{"formula": "Si(100)-(2×1) with the dangling bond of each dimer atom saturated by H", "case": "band of the antisymmetric Al-C stretch of CH3 bonded to Al (mixed with the rock of CH3 bonded to Al; one mode per cell) at the reacting site after the step Si-H* + AlMe3 → Si-AlMe2* + CH4, A_cell = 1.2 nm²", "xc": "PBEsol", "remark": "not checked against measurements; the product may have lower forms; rough, from few k-points", "per-cell infrared absorption intensity summed over x and y in the surface plane [km/mol]": 100}
{"formula": "α-cristobalite SiO₂(101) surface with 4.9 single silanol groups per nm²", "case": "band of the antisymmetric deformation of CH3 bonded to Ga (4 modes per cell) at the reacting site after the step O-H* + GaMe3 → O-GaMe2* + CH4, A_cell = 1.6 nm²", "xc": "r²SCAN+rVV10", "remark": "not checked against measurements; the product may have lower forms", "IR band intensity per simulation cell (electric field along the surface normal) [km/mol]": 3.9}